crystal, symmetry, method, result
C13H14O2, P21, r2SCAN+rVV10, electron density of states mass 11 m_e; effective density of conduction states at 300 K 9.7e+20 per cm³; distance to the next conduction band 0.00 eV; hole mass 3.8 m_e; hole density of states mass 6.7 m_e; effective density of valence states at 300 K 4.4e+20 per cm³
Ra2HfSe2S2, I4/mmm, r2SCAN+rVV10, electron density of states mass 0.96 m_e; effective density of conduction states at 300 K 2.4e+19 per cm³; distance to the next conduction band 0.82 eV; hole mass 0.97 m_e; hole density of states mass 2.7 m_e; effective density of valence states at 300 K 1.1e+20 per cm³
RbCrF4, C2/c, r2SCAN+U, electron density of states mass 3.4 m_e; effective density of conduction states at 300 K 1.6e+20 per cm³; distance to the next conduction band of its spin 0.92 eV; distance to the next valence band of its spin 0.00 eV
C18H12N4, P-1, r2SCAN+rVV10, electron density of states mass 3.3 m_e; effective density of conduction states at 300 K 1.5e+20 per cm³; distance to the next conduction band 1.02 eV; hole mass 0.86 m_e; hole density of states mass 2.8 m_e; effective density of valence states at 300 K 1.2e+20 per cm³